DFT results

Li2IrAs (F-43m) by r2SCAN meta-GGA => calculated density 9.00 g/cm3, E_hull (compound itself excluded from the hull) 175 meV/atom, cohesive energy per atom 3.74 eV per atom, N(EF) 0.49 per eV per atom